First-principles data

r²SCAN on r²SCAN+rVV10 geometries predicts that a surface N atom (bonded to 3 Si; 2.0 Å below the adsorbate-free surface's top heavy atom) beside reacted ZrCl4 (split into Cl2Zr (on N and Si) and 2 × Cl (on Si)) on pristine (10-10) facet of β-phase Si₃N₄ (θ = 0.76 nm⁻²) (remark: other products may be lower) has a ground-state Bader charge of N of -2.30 e and a Bader charge on core-ionised N, counting the hole's positive charge of -1.73 e.
ωB97X-D3(BJ) predicts that the gas-phase oxidative addition MoHCp(CO)2 + HI → MoH2CpI(CO)2 has an I···H separation in the product after cleavage of this bond of 2.82 angstrom, a BO_Mayer(I–H) of the broken bond in the product of 0.00, a distance between the newly bonded Mo and I atoms in the product of 2.77 angstrom, a Mayer bond index for the Mo-I bond formed in the product of 0.97, a distance between the newly bonded Mo and H atoms in the product of 1.69 angstrom and a Mayer bond index for the Mo-H bond formed in the product of 0.73.
binary-encounter-Bethe (BEB) theory on G0W0 levels//ωB97X-D3(BJ) predicts that gaseous CNMe (name: methyl isocyanide) (remark: not checked against measurements) has a total cross section for ionization by electron impact at 100 eV of 6.15 Å², a total cross section for ionization by electron impact at 200 eV of 4.99 Å², a total cross section for ionization by electron impact at 500 eV of 2.97 Å² and a total cross section for ionization by electron impact at 1000 eV of 1.81 Å².
DFT-r2SCAN gives an O vacancy with added H near the Al₂O₃/GaN(0001) interface (interface 2 between GaN (N face, (000-1)) and amorphous Al₂O₃, 1.1 Å into the Al₂O₃) (remark: one site in one model; the defect moves or rebonds away from this site; the passivant doesn't stay bonded at the defect; includes a wider rearrangement of the stack; its depth differs with its charge; not checked against measurements) a binding energy Eb referenced to an isolated H atom, positive for a bound state, with the defect charge unchanged at 0 of 1.64 eV.
ωB97M-V/SMD//B3LYP-D4 gives the wet chemical oxidation of the Si-Si bond of Si(SiH₃)F₂-SiH₃ (Si cluster model) with aqueous H₂O₂ (1 extra explicit H2O, 1 M etchant, multistep oxidation) (remark: this method missed its lab check; a structure keeps a stray imaginary mode) a TS3 Gibbs energy relative to the separated reactants at 25 °C (Si-O formation, Si-Si rupture, O-O rupture, H transfer) of 75.3 kJ mol⁻¹.
B2GP-PLYP-D3(BJ)//ωB97X-D3(BJ) gives the gas-phase dissociative electron attachment e⁻ + As(iPr)3 → As(iPr)2⁻ + iPr (remark: not checked against measurements) a reaction threshold energy from thermochemistry at 0 K of 1.51 eV.
PBEsol ΔSCF on HSE06 geometries gives an Al atom (bonded to 4 O at 1.73 to 1.81 Å; 2.2 Å from the defect's centre; 2.6 Å into the amorphous Al2O3 from the interface at the Ga face (0001) of Al0.25Ga0.75N) at an O vacancy (charge +2; 3.0 Å into the amorphous Al2O3 from the interface at the Ga face (0001) of Al0.25Ga0.75N) in a stack of Al₂O₃ on (0001) Al₀.₂₅Ga₀.₇₅N (remark: atoms' shifts narrowly missed their lab check; one small model of the interface; the glass has partly ordered; the frozen core made Al's shifts 12% off in test molecules) an Al 2p core-level shift (CLS) referenced to the same atom in the defect-free cell of 1.05 eV, an Al 2p ΔBE, initial-state part (with defect minus without, same atom) of 0.98 eV and a final-state contribution to the Al 2p core-level shift relative to the same atom without the defect of 0.07 eV.
LC-ωPBE-D3(BJ)/SMD//B3LYP-D4 gives the aqueous cleavage of the Si-N bond of SiCl(OH)2-NHSiH3 (a cluster model of nitride with leftover Cl) by HF with HCl (3 more waters included explicitly, 1 mol dm⁻³ etchant with its components already associated, proceeds associatively) (remark: this method missed its lab check; ωB97M-V's Si-N barriers are far below those from measured etch rates) an effective activation Gibbs energy at 25 °C (maximum rise above the lowest preceding minimum, reactants included) of 43.7 kJ mol⁻¹ and a base-10 logarithm of the per-bond Eyring rate in s⁻¹ at 25 °C and a pre-associated etchant concentration of 1 mol L⁻¹ of 5.1.
rev-vdW-DF2 gives SiH2I2 adsorbed on Si-terminated MnP-type RhSi(011) (axes b < a < c) precovered with 8.8 Cl per nm² (1.58 nm² cell) a minimum bond length from adsorbed-species iodine to surface rhodium of 2.69 angstrom, a minimum bond length from adsorbed-species silicon to surface rhodium of 2.32 angstrom, a minimum bond length from adsorbed-species hydrogen to surface rhodium of 1.68 angstrom, a maximum I–Si bond distance in the adsorbate of 2.70 angstrom and a maximum Si–H bond distance in the adsorbate of 1.77 angstrom.
ωB97M-V/C-PCM//B3LYP-D4 predicts that the aqueous oxidation of the Si-Si bond of Si(OH)3-SiH2BH3⁻ (a cluster model of boron-doped silicon) by H2O2 (3 additional explicit water molecules, 1 M etchant, stepwise oxidation, alternative to the lowest pathway found) (remark: this method missed its lab check) has an effective activation Gibbs energy at 25 °C (maximum rise above the lowest preceding minimum, reactants included) of 130.4 kJ mol⁻¹.
DFT-HSE06 predicts that a nitrogen dopant on an oxygen site in o-HfO₂ (Pca2₁, #29) (O site with Hf coordination number 3 and average bond distance 2.10 Å, supercell moment 1 μB for charge 0, 0 μB for charge -1, metastable atomic arrangement for charge -1) (remark: from an extrapolated curve; such barriers missed their lab check, and real ones can be far lower) has a classical hole-capture energy barrier from the crossing of the configuration-coordinate curves, initial charge -1 of 0.30 eV.
harmonic transition-state theory on optB88-vdW//rev-vdW-DF2 gives the reaction Hf(cyclo[CCHCHCHCH])Cl3* → HfCl3* + cyclo[CCHCHCHCH]* on Hf/N-terminated HfN(100) (remark: the same calculation in rev-vdW-DF2 missed its lab check on barriers) a 200 °C forward rate constant, log10(k/s⁻¹) of -10.8, a 300 °C forward rate constant, log10(k/s⁻¹) of -6.6, a 400 °C forward rate constant, log10(k/s⁻¹) of -3.6 and a log10 kb (s⁻¹ per site, unit coverages) at 300 °C of 5.4.
DFT-r2SCAN predicts that an O atom (bonded to 2 Ga and 2 Zn; 3.46 Å from the defect) at an O vacancy (charge +2; the missing O was bonded to 2 Ga and 1 Zn; nearest metals Zn at 1.7 Å, Ga at 2.2 Å, Ga at 2.6 Å, Ga at 3.1 Å and Zn at 3.1 Å) in amorphous Ga-Zn oxide (Ga:Zn = 2:1) (remark: such values missed their lab check; a learned potential made the glass; includes a lasting rearrangement of the glass) has a C_Q (e²qQ/h) of ¹⁷O of 2.10 MHz and a ηQ of 0.02.
r²SCAN+rVV10 gives a ferroelectric Pca2_1 ZrO₂(001) film sandwiched between Ir(110) electrodes under short-circuit conditions (8 cation planes thick, fcc Ir strained to fit the film, abrupt single-domain model, polarization counted from cubic fluorite, polarized from bottom to top, with one O moved from the film's outermost layer into the electrode at the top interface, one per 80 Å², neutral cell, planes counted from the interface that the polarization points away from) (remark: not checked against measurements; an electrode reconstructed; the defect may be spread over several sites) a DOS at the Fermi level in cation layer 7 of 0.0040 per eV per cation and a DOS at the Fermi level in cation layer 8 of 0.080 per eV per cation.
RPBE//rev-vdW-DF2 gives the O-precovered (12.9 atoms/nm²) Si termination of tetragonal WSi₂(112) with one F adatom added (periodic surface cell of 1.24 square nanometres) (remark: the same calculation in rev-vdW-DF2 missed its lab check on clean surfaces; the surface itself rearranges; may include a further rebuilding of the surface) a surface binding energy of the adsorbate, Eb (negative if bound) of -5.27 eV and a change in adsorption energy relative to the clean surface (positive = weaker binding) of -0.01 eV.
HISS gives the V_O + 2H defect close to the orthorhombic Hf₀.₅Zr₀.₅O₂(100)/amorphous SiO₂ interface (5.7 angstroms inside the SiO₂ (amorphous) from interface 1) (remark: one site in one model; includes a wider rearrangement of the stack; the same calculation in HSE06 missed its lab check) a trap energy above the o-Hf₀.₅Zr₀.₅O₂ valence band maximum, +2/0 transition of 4.06 eV.
r²SCAN+rVV10 predicts that monolayer In₂S₂Se in the α-In₂Se₃ structure with atomic sequence S–In–S–In–Se from bottom to top (coherent reversal at constant lattice from tetrahedral-bottom, octahedral-top, s = all-atom path length, polar form with tetrahedral site at bottom) (remark: not checked against measurements) has a ΔE(s = 4.89 Å) of -1.0 meV per 5-atom cell.
r²SCAN with HSE06 band edges + a hydrogenic model with r²SCAN's band mass predicts that a lanthanum dopant on a magnesium site in ordered Mg₀.₅Zn₀.₅O (Pmc2₁, #26) (ordered alloy, under the most favorable growth conditions for the defect, Δμ_La = -4.26 eV and Δμ_Mg = -2.66 eV relative to the elemental phases) (remark: the host itself is unstable; the chemical potentials are unsure; not converged with the cell's size; not checked against measurements) has a defect formation energy at the valence band maximum (q = 0) of 1.87 eV.
DFT-r2SCAN predicts that an O atom (bonded to 1 Ga and 2 Zn; 3.33 Å from the defect) at an O vacancy (charge 0; the missing O was bonded to 1 Ga and 3 Zn; nearest metals Ga at 1.6 Å, Zn at 1.7 Å, Zn at 1.8 Å, Zn at 2.7 Å and Zn at 3.0 Å) in In-Ga-Zn oxide (amorphous, 1:3:6 metal atomic ratio) (remark: not checked against measurements; a learned potential made the glass; with the core hole its sign may differ) has an initial-state O 1s core-level shift (CLS) from the mean O binding energy in the defect-free film of 0.11 eV and an initial-state O 1s core-level binding energy shift relative to the same atom in the defect-free structure of -0.09 eV.
r²SCAN+rVV10 gives a lone Ge atom adsorbed on H-covered Si(100)-2×1 (two H per dimer, one on each Si atom) a shortest interatomic distance to H at the top of the lowest hopping barrier of 1.75 angstrom, a Δz from the clean surface's topmost atom, at the saddle point of the hop with the lowest activation energy of 0.22 angstrom, a Bader charge at the saddle point for the most favorable hop of 0.13 e and a magnitude of the adatom's Hirshfeld spin moment at the transition state of the lowest-barrier hop of 0.00 Bohr magnetons.
DLPNO-CCSD(T)/CBS//B3LYP-D4 plus ωB97M-V/SMD solvation predicts that the aqueous cleavage of the Ge-H bond of GeH3-H by HF with H3O⁺ (3 further explicit waters, etchant at 1 mol/L, its parts already together, direct path with no adduct) (remark: this method missed its lab check; the change with temperature is unreliable; ωB97M-V's barriers for Ge and SiGe are far above those from measured etch rates) has a base-10 logarithm of the per-bond Eyring rate in s⁻¹ at 80 °C and a pre-associated etchant concentration of 1 mol L⁻¹ of -10.1.
HISS predicts that C on O's site next to interstitial H in bixbyite In2O3 (Ia-3) (net spin 1 μB at charge 0 and 0 μB at charge -1) (remark: one charge is never the lowest (negative U)) has a mass-weighted structural difference ΔQ = (Σ mi ΔR_i²)^½ between charge states 0 and -1 of 3.30 amu^½ Å and a maximum atomic displacement between charge states 0 and -1 of 0.54 angstrom.
DFT-PBEsol gives adsorbed atomic O on the (100) surface of TiN (Fm-3m) (unreconstructed, with the step along [010], on the vicinal (501) surface with terraces 10.5 Å wide, one O per 8.4 Å of step) (remark: the same calculation in r2SCAN+rVV10 missed its lab check) a terrace-to-step segregation energy (lowest-energy site on each, positive for enrichment at steps) of 1.48 eV, a change in step formation energy per unit length when O moves from a terrace site to a step site of -176 meV/Å, a dilute-limit Boltzmann estimate of log10(best step site occupancy/best terrace site occupancy) at 25 °C of 25.1, a dilute-limit Boltzmann estimate of log10(best step site occupancy/best terrace site occupancy) at 200 °C of 15.8 and a dilute-limit Boltzmann estimate of log10(best step site occupancy/best terrace site occupancy) at 400 °C of 11.1.
r²SCAN+rVV10//rev-vdW-DF2 predicts that the O-transfer step from adsorbed CHCCHCCHO to the Rh(100) surface, CHCCHCCHO* → CHCCHCCH* + O* (remark: not checked against measurements) has a surface reaction energy ΔE, each adsorbate in its own cell of 0.18 eV.
PBE0-D3(BJ)/SMD//B3LYP-D4 predicts that H₃PO₄-induced splitting of Ti(OH)F₂-OTi(OH)₃ (TiO₂ model cluster) at its Ti–O bond under aqueous conditions (1 M etchant, 3 more waters treated explicitly, bond from the metal to the incoming group forms first) (remark: this method missed its lab check; includes the metal's uptake of water; the metal may hold too few waters; forms with a further bridge, which can be much lower, were left out) has a G_rel of intermediate 3 (bond intact, new non-H2O ligand on metal, zero at separated reactants, 25 °C) of -24.2 kJ mol⁻¹, a Gibbs free energy of the fourth transition state (Ti-O bond cleavage) relative to the separated reactants at 25 °C of 6.7 kJ mol⁻¹ and a ΔG of the product complex vs. separated reactants (25 °C) of -23.5 kJ mol⁻¹.
r²SCAN+rVV10 gives an uncharged 180° domain wall in an SnS-type monolayer of Pb2SSe (Pb and S above, Pb and Se below) (started on a row with a lower metal, two walls per 10 cells) (remark: not checked against measurements; the walls overlap; the wall may be at a saddle, and functionals differ widely) a domain wall formation energy (< 0 when stripe domains are lower in energy) of 2.89 meV/Å and a ratio of the peak polar displacement between domain walls to that of the monodomain layer of 0.87.
r²SCAN on r²SCAN+rVV10 geometries predicts that the reaction Si-O + NH3 → Si-NH2 + H-O of one molecule with one Si-O bond in non-crystalline ZrSiO₄ (for a representative 1.64 Å bond between the Si under attack (bound to 4 O) and the leaving-group O (bound to 1 Si and 2 Zr, at 113° and 132° to the bond)) (remark: barely checked against measurements; a learned potential made the glass; other bonds change too; probably about 0.2 eV too low, to judge by coupled cluster on molecules; the search is unsure in glasses with a metal) has a transition state energy ETS (referenced to the free gas and pristine glass) of 2.30 eV.
DFT-r2SCAN gives iridium diffusing by the vacancy mechanism in Ru (P6₃/mmc, #194) (occupying the Ru lattice site, associated with a missing Ru atom) (remark: not checked against measurements) an Em in the (001) plane of 2.56 eV, an Em (3D), upper bound of 2.67 eV, a highest saddle-point energy for solute jumps, relative to the most stable solute–vacancy pair of 2.56 eV and a vacancy–solute binding energy, positive for attraction of 0.11 eV.
DFT-r2SCAN predicts that a vacant aluminum site adjacent to a germanium dopant on an aluminum site in alpha-Al₂O₃ (R-3c, #167) (lowest formation energy configuration for each q) (remark: the spin is unsure; not checked against measurements) has a (0/-) CTL above the VBM of 0.72 eV, a pressure coefficient of ε(0/-1) − EV of 2 meV/GPa and a linear pressure coefficient of E_CBM − ε(0/-1) of 48 meV/GPa.
DD-PBE0 on HSE06 geometries gives an yttrium dopant on a hafnium site adjacent to an aluminum dopant on a hafnium site in ordered Hf₀.₅Zr₀.₅O₂ (Pc, #7) (polar orthorhombic phase, Hf and Zr in alternate (001) planes, charge -1, spin 1/2, about C1 symmetry, nucleus: Zr with 7 O at 2.06 to 2.33 Å, 3.62 Å from the atom with the most spin) (remark: this charge is never the stable one; the isotropic part is numerically unsure by about 3 MHz; the isotropic part lacks core polarization) an isotropic hyperfine parameter a for zirconium-91 of 2.28 MHz.
HISS predicts that sulfur on the oxygen site near the a-HfO₂/1L-MoS₂ interface (3-coordinated site (all Hf) in amorphous HfO₂, 0.9 Å away from interface 2) (remark: one site in one model; one charge is only metastable; a nearby site is lower; a lower state of another sort isn't counted; includes a wider rearrangement of the stack; the same calculation in HSE06 missed its lab check) has an ε(+2/+1) − E_VBM (monolayer MoS₂) of 2.28 eV.
DFT-r2SCAN gives one Sr interstitial in porous carbon-doped oxide (SiCOH) with a methyl-to-Si ratio of 2/3 (q = +1, average of the lowest-energy sites of the cells) (remark: the glass is a bond-switching model) a Sr Bader charge of 1.09 e and a net spin magnetization of 1 Bohr magnetons.